DFT results

Q: What does r2SCAN+rVV10 give for the reaction O-H* + Ru(tmm)(CO)3 → O-Ru(CO)3(tmm·H)* (Ru(tmm)(CO)3 = tricarbonyl(trimethylenemethane)ruthenium) at a full inhibitor layer of 3-hexyne (bound by hexyne + H* → C6H11*; 3.1 per nm²) on TiN(111), with a full layer of O in the places of the next N, and H on one O in three (1.62 nm² cell) (remark: not checked against measurements; a structure isn't fully relaxed; from a constrained structure, not a true saddle; other bonds change too)?
A: The transition-state energy relative to the separated reactants is 2.82 eV, the surface reaction barrier starting from the adsorbed state is 3.27 eV and the change in transition-state energy due to the inhibitor (inhibited − uninhibited, most favorable site on each) is 1.98 eV.

Q: What does transition-state theory on optB88-vdW//r2SCAN+rVV10 give for the reaction O-[C6H12BO2]* + Hf(NMe2)4 → O-Hf(NMe2)3* + [C6H12BO2]NMe2 (Hf(NMe2)4 = tetrakis(dimethylamido)hafnium) at a full inhibitor layer of pinacolborane (bound by HBpin + H* → BC6H12O2* + H2; 3.3 per nm²), less one molecule per cell, on amorphous HfO2 with 6.7 OH per nm² (1.19 nm² cell, gas at 10 Pa) (remark: not checked against measurements; from a constrained structure, not a true saddle; one patch of a glass that a learned potential made; the true top may be higher; with estimated vibrations)?
A: The Arrhenius activation energy of the reaction from the adsorbed state at 250 °C is 1.63 eV, the log10 of the forward rate constant from the adsorbed state (s⁻¹) at 250 °C is -8.2, the log10(k_rev/s⁻¹) at 250 °C is 9.3 and the log10 of the fraction of impinging molecules that react at 250 °C is -15.9.

Task: estimate the r2SCAN+rVV10 result for dimethylbis(methylcyclopentadienyl)hafnium adsorbed on clean Cu(111) (1.48 nm² cell).
Answer: Δμ per cell on adsorption (positive for positive end outward) 0.90 e Å, work function change upon adsorption -1.10 eV, zero-point energy correction to the adsorption energy -0.05 eV and harmonic adsorption entropy at 250 °C and 1 bar -175 J/(mol K)

Task: estimate the transition-state theory on r2SCAN+rVV10 result for the reaction [C8H17O3P]H* + MoO2Cl2 → [C8H17O3P]MoOCl2(OH)* at a full inhibitor layer of octylphosphonic acid (bound by OctPO3H2 → PC8H18O3* + ½ H2; 5.9 per nm²), less one molecule per cell, on clean Mo(110) (1.54 nm² cell, gas at 10 Pa) (remark: not checked against measurements; an unconfirmed saddle; other bonds change too; the product can fall back, so it assumes a further step that takes 1 s; the reference layer relaxed to a lower form; with estimated vibrations).
Answer: log10 of the net turnover frequency in s⁻¹ at 250 °C, neglecting competing reactions -7.5, log10 of the net turnover frequency in s⁻¹ at 400 °C, neglecting competing reactions -9.0 and log10 of the net turnover frequency in s⁻¹ at 550 °C, neglecting competing reactions -9.9

Task: estimate the ωB97M-V//r2SCAN+rVV10 result for the reaction Ru(acac)2(CO)2 → Ru(acac)(CO)2* + acac* (Ru(acac)2(CO)2 = bis(acetylacetonato)dicarbonylruthenium) on hydroxylated monoclinic ZrO2(-111), with 4.5 bridging OH per nm² (1.33 nm² cell) (remark: not checked against measurements).
Answer: ΔE, separated reactants → adsorbed products, annealed surface -2.42 eV

Task: estimate the rev-vdW-DF2//r2SCAN+rVV10 result for Si3H8 adsorbed on hydrogen-terminated silicon (110) surface with one H atom on each topmost Si (1.25 nm² cell) (remark: not checked against measurements).
Answer: adsorption energy of the intact molecule, negative when bound -0.36 eV

Task: estimate the transition-state theory on rev-vdW-DF2//r2SCAN+rVV10 result for HfCl4 adsorbed on a full inhibitor layer of pyridine (bound by pyridine → pyridine*; 1.9 per nm²) on non-crystalline RuO2 skin on Ru(0001) carrying 3.8 OH groups per nm² (native oxide of ruthenium, modelled) (1.57 nm² cell, gas at 10 Pa) (remark: not checked against measurements; its electronic state is in doubt; one patch of a glass that a learned potential made; the reference layer relaxed to a lower form; with estimated vibrations).
Answer: log10 of the equilibrium fractional coverage by the intact molecule at 250 °C, ignoring reactions 0.0

Q: What does transition-state theory on ωB97M-V//r2SCAN+rVV10 give for the reaction [C4H9O3P]H* + Hf(MeCp)2Me(OMe) → [C4H9O3P]Hf(MeCp)2(OMe)* + CH4 (Hf(MeCp)2Me(OMe) = methoxo(methyl)bis(methylcyclopentadienyl)hafnium) at a full inhibitor layer of butylphosphonic acid (bound by BuPO3H2 + OH* → PC4H10O3* + H2O; 3.4 per nm²) on OH-terminated amorphous SiO2 (4.1 OH nm⁻²) (1.45 nm² cell, gas at 10 Pa) (remark: not checked against measurements; a spectator ligand has slipped on or left its metal; one patch of a glass that a learned potential made; the separated products may be too high; the slab has a lower form; with estimated vibrations)?
A: The decadic logarithm of the rate constant for release of the gaseous product from the surface in s⁻¹ at 250 °C is 5.6.

Q: What does transition-state theory on optB88-vdW//r2SCAN+rVV10 give for bis(cyclopentadienyl)dimethylhafnium adsorbed on a full inhibitor layer of aniline (bound by aniline → C6H6N* + ½ H2; 1.9 per nm²), less one molecule per cell, on clean Ru(0001) (1.57 nm² cell, gas at 10 Pa) (remark: not checked against measurements; with estimated vibrations)?
A: The log10 of the equilibrium fractional coverage by the intact molecule at 250 °C, ignoring reactions is -2.2.

Task: estimate the r2SCAN+rVV10 result for WF6 adsorbed on a full inhibitor layer of bis(dimethylamino)dimethylsilane (bound by SiMe2(NMe2)2 → SiC4H12N* + C2H6N*; 1.3 per nm²) on bare W(110) (1.48 nm² cell) (remark: not checked against measurements; the inhibitors move aside, over an unknown barrier).
Answer: adsorption energy of the intact molecule, negative when bound -1.24 eV

Q: What does transition-state theory on optB88-vdW//r2SCAN+rVV10 give for the reaction [C2H3O2]* + MoO2Cl2 → Cl* + [C2H3O2]MoO2Cl* at a full inhibitor layer of acetic acid (bound by AcOH → C2H3O2* + ½ H2; 7.2 per nm²) on clean Pt(111) (1.67 nm² cell, gas at 10 Pa) (remark: not checked against measurements; with estimated vibrations)?
A: The log10 of the forward rate constant from the adsorbed state (s⁻¹) at 400 °C is 0.0.

Task: estimate the optB88-vdW//r2SCAN+rVV10 result for the reaction C5H14NSi* → CH2* + C4H12NSi* at a full inhibitor layer of (dimethylamino)trimethylsilane (bound by SiMe3(NMe2) → SiC5H14N* + ½ H2; 2.0 per nm²) on bare Rh(111) (0.99 nm² cell) (remark: r2SCAN+rVV10 missed its lab check on layers' densities and losses; its electronic state is in doubt; r2SCAN+rVV10's magnetism here may be an artefact; the products may lie far above their lowest places).
Answer: reaction energy before product desorption -0.25 eV